Calculated properties

LAK on r2SCAN geometries predicts that an O atom (bonded to 3 In and 1 Zn; 3.38 Å from the defect) (the lower in coupling of 2 such) at interstitial H (charge +1; as a hydroxyl; nearest metals In at 2.3 Å, In at 2.6 Å, Zn at 2.6 Å, In at 2.6 Å and In at 2.8 Å) in amorphous oxide with a metal composition of In:Ga:Zn = 4:1:1 (remark: such values missed their lab check; a learned potential made the glass) has a NQCC C_Q for ¹⁷O of -2.04 MHz.
r2SCAN gives an O atom (bonded to 2 Ga and 1 Zn; 3.01 Å from the defect) at an O vacancy (charge +2; the missing O was bonded to 2 Ga and 2 Zn; nearest metals Ga at 2.2 Å, Ga at 2.4 Å, Zn at 2.5 Å, Zn at 2.7 Å and Ga at 3.0 Å) in gallium zinc oxide (amorphous, 5 Ga per 1 Zn) (remark: such values missed their lab check; a learned potential made the glass; includes a lasting rearrangement of the glass) a NQCC C_Q for ¹⁷O of -5.43 MHz and an EFG asymmetry parameter η of 0.75.
HSE06 on r2SCAN geometries predicts that an O atom (bonded to 3 Ga; 2.75 Å from the defect) at an O vacancy (charge +2; the missing O was bonded to 3 Ga; nearest metals Ga at 2.2 Å, Ga at 2.4 Å, Ga at 2.7 Å, Ga at 3.4 Å and Ga at 3.5 Å) in Ga$_{2}$O$_{3}$ in the amorphous phase (remark: such values missed their lab check; a learned potential made the glass) has a NQCC C_Q for ¹⁷O of 5.23 MHz.
HSE06 on r2SCAN geometries predicts that an O atom (bonded to 4 Ga; 3.05 Å from the defect) at an O vacancy holding two H (charge +2; as one H on metal and a hydroxyl; the missing O was bonded to 3 Ga; nearest metals Ga at 2.0 Å, Ga at 2.2 Å, Ga at 2.6 Å, Ga at 3.2 Å and Ga at 3.4 Å) in amorphous In-Ga oxide (In:Ga = 1:5) (remark: such values missed their lab check; a learned potential made the glass) has a NQCC C_Q for ¹⁷O of -1.95 MHz.
HSE06 on r2SCAN geometries gives an O atom (bonded to 1 In and 3 Zn; 2.94 Å from the defect) at an O vacancy holding one H (charge -1; as H on metal; the missing O was bonded to 2 In and 2 Zn; nearest metals Zn at 1.8 Å, In at 2.0 Å, Zn at 2.3 Å, In at 2.7 Å and In at 3.7 Å) in amorphous oxide with a metal composition of In:Ga:Zn = 5:1:6 (remark: such values missed their lab check; a learned potential made the glass; it may ionize in a larger cell; metals trap two of the electrons, and in HSE06 such forms are almost never as stable as charge +1) a NQCC C_Q for ¹⁷O of -2.09 MHz.
LAK on r2SCAN geometries predicts that an O atom (bonded to 1 Ga and 3 Zn; 3.20 Å from the defect) at an O vacancy holding one H (charge -1; as H on metal; the missing O was bonded to 1 In, 1 Ga and 2 Zn; nearest metals Zn at 1.9 Å, Zn at 2.1 Å, In at 2.7 Å, Ga at 2.7 Å and Zn at 3.1 Å) in InGaZnO$_{4}$ in the amorphous phase (remark: such values missed their lab check; a learned potential made the glass; metals trap two of the electrons, and in HSE06 such forms are almost never as stable as charge +1) has a NQCC C_Q for ¹⁷O of -3.81 MHz.
HSE06 on r2SCAN geometries predicts that an O atom (bonded to 3 In and 1 Ga; 3.98 Å from the defect) at interstitial H (charge -1; as a hydroxyl; nearest metals In at 2.6 Å, In at 2.6 Å, In at 2.7 Å, Ga at 2.8 Å and Ga at 2.9 Å) in indium gallium oxide (amorphous, 3 In per 1 Ga) (remark: such values missed their lab check; a learned potential made the glass; it may ionize in a larger cell; metals trap two of the electrons, and in HSE06 such forms are almost never as stable as charge +1) has a NQCC C_Q for ¹⁷O of -2.29 MHz.
HSE06 on r2SCAN geometries gives an O atom (bonded to 3 Ga at 1.85 to 1.90 Å) (the higher in coupling of 2 such) in amorphous oxide with a metal composition of In:Ga:Zn = 2:3:1 (quenched sample no. 1, free of defects) (remark: such values missed their lab check; a learned potential made the glass) a NQCC C_Q for ¹⁷O of 6.32 MHz.
r2SCAN predicts that an O atom (bonded to 2 In and 2 Zn at 1.93 to 2.21 Å) in amorphous oxide with a metal composition of In:Ga:Zn = 1:1:2 (quenched sample no. 6, free of defects) (remark: such values missed their lab check; a learned potential made the glass) has a NQCC C_Q for ¹⁷O of -2.34 MHz and an EFG asymmetry parameter η of 0.61.
LAK on r2SCAN geometries gives an O atom (bonded to 1 In and 2 Ga; 2.63 Å from the defect) at an O vacancy (charge 0; the missing O was bonded to 1 In and 2 Ga; nearest metals Ga at 1.5 Å, Ga at 1.6 Å, In at 2.7 Å, Zn at 3.3 Å and In at 3.5 Å) in amorphous oxide with a metal composition of In:Ga:Zn = 1:3:2 (remark: such values missed their lab check; a learned potential made the glass) a NQCC C_Q for ¹⁷O of 4.71 MHz.
r2SCAN gives an O atom (bonded to 2 In and 2 Zn; 2.62 Å from the defect) at interstitial H (charge +1; as a hydroxyl; nearest metals In at 2.6 Å, Zn at 2.7 Å, In at 2.7 Å, Ga at 2.7 Å and In at 2.8 Å) in amorphous oxide with a metal composition of In:Ga:Zn = 3:1:1 (remark: such values missed their lab check; a learned potential made the glass; the sign means little, as η is near 1) a NQCC C_Q for ¹⁷O of 2.98 MHz and an EFG asymmetry parameter η of 0.90.
r2SCAN predicts that an O atom (bonded to 2 In and 1 Ga at 1.88 to 2.15 Å) in amorphous In-Ga-Zn oxide (In:Ga:Zn = 2:1:2) (defect-free, quenched sample 1) (remark: such values missed their lab check; a learned potential made the glass) has a NQCC C_Q for ¹⁷O of 4.06 MHz and an EFG asymmetry parameter η of 0.66.
r2SCAN predicts that an O atom (bonded to 2 In and 1 Ga; 2.95 Å from the defect) at an O vacancy holding one H (charge +1; as H on metal; the missing O was bonded to 1 In, 1 Ga and 1 Zn; nearest metals Ga at 1.8 Å, In at 2.3 Å, Zn at 2.6 Å, Ga at 3.3 Å and Zn at 3.5 Å) in amorphous oxide with a metal composition of In:Ga:Zn = 2:1:1 (remark: such values missed their lab check; a learned potential made the glass) has a NQCC C_Q for ¹⁷O of 3.91 MHz and an EFG asymmetry parameter η of 0.33.
r2SCAN with semicore states gives an O atom (bonded to 1 In, 1 Ga and 2 Zn at 1.81 to 2.44 Å) in amorphous In-Ga-Zn oxide (In:Ga:Zn = 1:1:4) (defect-free, quenched sample 3) (remark: such values missed their lab check; a learned potential made the glass) a NQCC C_Q for ¹⁷O of 3.76 MHz.
HSE06 on r2SCAN geometries gives an O atom (bonded to 1 Ga and 3 Zn at 1.86 to 2.14 Å) in amorphous oxide with a metal composition of In:Ga:Zn = 1:3:6 (quenched sample no. 1, free of defects) (remark: such values missed their lab check; a learned potential made the glass) a NQCC C_Q for ¹⁷O of 2.65 MHz.
HSE06 on r2SCAN geometries gives an O atom (bonded to 4 Zn; 3.20 Å from the defect) at an O vacancy (charge +2; the missing O was bonded to 4 Zn; nearest metals Zn at 1.9 Å, Zn at 2.3 Å, Zn at 2.3 Å, Zn at 2.6 Å and Zn at 3.1 Å) in indium zinc oxide (amorphous, 1 In per 5 Zn) (remark: such values missed their lab check; a learned potential made the glass) a NQCC C_Q for ¹⁷O of 3.14 MHz.
r2SCAN with semicore states gives an O atom (bonded to 1 In and 3 Zn at 1.95 to 2.27 Å) in amorphous oxide with a metal composition of In:Ga:Zn = 2:1:3 (quenched sample no. 1, free of defects) (remark: such values missed their lab check; a learned potential made the glass) a NQCC C_Q for ¹⁷O of 5.02 MHz.
LAK on r2SCAN geometries gives an O atom (bonded to 2 In, 1 Ga and 1 Zn at 1.95 to 2.34 Å) in amorphous oxide with a metal composition of In:Ga:Zn = 5:1:3 (quenched sample no. 4, free of defects) (remark: such values missed their lab check; a learned potential made the glass) a NQCC C_Q for ¹⁷O of -1.93 MHz.
LAK on r2SCAN geometries predicts that an O atom (bonded to 2 In and 1 Ga at 1.79 to 2.17 Å) in amorphous oxide with a metal composition of In:Ga:Zn = 10:1:1 (quenched sample no. 2, free of defects) (remark: such values missed their lab check; a learned potential made the glass) has a NQCC C_Q for ¹⁷O of 5.01 MHz.
r2SCAN predicts that an O atom (bonded to 1 In, 1 Ga and 2 Zn at 1.89 to 2.24 Å) in amorphous oxide with a metal composition of In:Ga:Zn = 2:2:1 (quenched sample no. 3, free of defects) (remark: such values missed their lab check; a learned potential made the glass) has a NQCC C_Q for ¹⁷O of -2.62 MHz and an EFG asymmetry parameter η of 0.63.
HSE06 on r2SCAN geometries gives an O atom (bonded to 1 Ga and 3 Zn; 3.37 Å from the defect) at an O vacancy (charge 0; the missing O was bonded to 3 In; nearest metals In at 1.5 Å, In at 2.1 Å, In at 2.5 Å, Zn at 2.8 Å and Zn at 3.3 Å) in amorphous oxide with a metal composition of In:Ga:Zn = 4:2:3 (remark: such values missed their lab check; a learned potential made the glass) a NQCC C_Q for ¹⁷O of -4.06 MHz.
r2SCAN gives an O atom (bonded to 2 In and 2 Zn; 3.82 Å from the defect) at an O vacancy holding one H (charge +1; as H on metal; the missing O was bonded to 1 In and 2 Zn; nearest metals Zn at 1.9 Å, In at 2.0 Å, Zn at 2.0 Å, In at 3.2 Å and Zn at 3.3 Å) in indium zinc oxide (amorphous, 1 In per 2 Zn) (remark: such values missed their lab check; a learned potential made the glass) a NQCC C_Q for ¹⁷O of -2.84 MHz and an EFG asymmetry parameter η of 0.73.
r2SCAN predicts that an O atom (bonded to 3 In at 2.06 to 2.13 Å) in amorphous In2O3 (defect-free, quenched sample 1) (remark: such values missed their lab check; a learned potential made the glass) has a NQCC C_Q for ¹⁷O of 4.35 MHz and an EFG asymmetry parameter η of 0.74.
r2SCAN predicts that an O atom (of a hydroxyl; neighbours Zn at 2.02 Å (which has 4 O), In at 2.21 Å (6 O), Zn at 2.27 Å (5 O); H at 0.990 Å; 0.99 Å from the defect) at interstitial H (charge +1; as a hydroxyl; nearest metals Zn at 2.4 Å, In at 2.5 Å, Zn at 2.6 Å, In at 2.6 Å and In at 2.7 Å) in indium zinc oxide (amorphous, 1 In per 1 Zn) (remark: such values missed their lab check; a learned potential made the glass; the sign means little, as η is near 1) has a NQCC C_Q for ¹⁷O of 4.51 MHz and an EFG asymmetry parameter η of 0.92.
r2SCAN predicts that an O atom (bonded to 2 In, 1 Ga and 1 Zn at 1.88 to 2.58 Å) in amorphous oxide with a metal composition of In:Ga:Zn = 3:2:1 (quenched sample no. 1, free of defects) (remark: such values missed their lab check; a learned potential made the glass; the sign means little, as η is near 1) has a NQCC C_Q for ¹⁷O of 2.56 MHz and an EFG asymmetry parameter η of 1.
r2SCAN gives an O atom (bonded to 2 In and 1 Ga at 1.83 to 2.13 Å) in indium gallium oxide (amorphous, 1 In per 1 Ga) (quenched sample no. 2, free of defects) (remark: such values missed their lab check; a learned potential made the glass) a NQCC C_Q for ¹⁷O of 5.55 MHz and an EFG asymmetry parameter η of 0.24.
LAK on r2SCAN geometries predicts that an O atom (bonded to 3 In and 1 Zn; to 2 In and 1 Zn without the defect; 3.56 Å from the defect) at interstitial H (charge -1; as a hydroxyl; nearest metals Zn at 2.3 Å, In at 2.4 Å, In at 2.7 Å, In at 2.8 Å and In at 3.0 Å) in amorphous oxide with a metal composition of In:Ga:Zn = 3:1:2 (remark: such values missed their lab check; a learned potential made the glass; metals trap two of the electrons, and in HSE06 such forms are almost never as stable as charge +1; includes a lasting rearrangement of the glass; the sign means little, as η is near 1) has a NQCC C_Q for ¹⁷O of -1.51 MHz.
HSE06 on r2SCAN geometries predicts that an O atom (bonded to 1 Ga and 2 Zn; 2.93 Å from the defect) at an O vacancy holding one H (charge -1; as H on metal; the missing O was bonded to 4 Zn; nearest metals Zn at 1.6 Å, Zn at 1.8 Å, Zn at 1.9 Å, Zn at 2.1 Å and Zn at 2.9 Å) in gallium zinc oxide (amorphous, 1 Ga per 2 Zn) (remark: such values missed their lab check; a learned potential made the glass; it may ionize in a larger cell; metals trap two of the electrons, and in HSE06 such forms are almost never as stable as charge +1) has a NQCC C_Q for ¹⁷O of 5.57 MHz.
r2SCAN predicts that an O atom (bonded to 2 Ga and 1 Zn; to 3 Ga and 1 Zn without the defect; 2.65 Å from the defect) at an O vacancy (charge 0; the missing O was bonded to 1 In, 2 Ga and 1 Zn; nearest metals Ga at 1.6 Å, In at 1.7 Å, Ga at 2.1 Å, Zn at 2.5 Å and Zn at 3.6 Å) in amorphous oxide with a metal composition of In:Ga:Zn = 1:2:1 (remark: such values missed their lab check; a learned potential made the glass) has a NQCC C_Q for ¹⁷O of -5.40 MHz and an EFG asymmetry parameter η of 0.64.
LAK on r2SCAN geometries gives an O atom (bonded to 2 In and 2 Ga; 3.71 Å from the defect) at interstitial H (charge +1; as a hydroxyl; nearest metals Ga at 2.4 Å, Ga at 2.4 Å, Ga at 2.7 Å, Ga at 2.8 Å and Ga at 3.0 Å) in amorphous In-Ga oxide (In:Ga = 1:2) (remark: such values missed their lab check; a learned potential made the glass; includes a lasting rearrangement of the glass; the sign means little, as η is near 1) a NQCC C_Q for ¹⁷O of 1.92 MHz.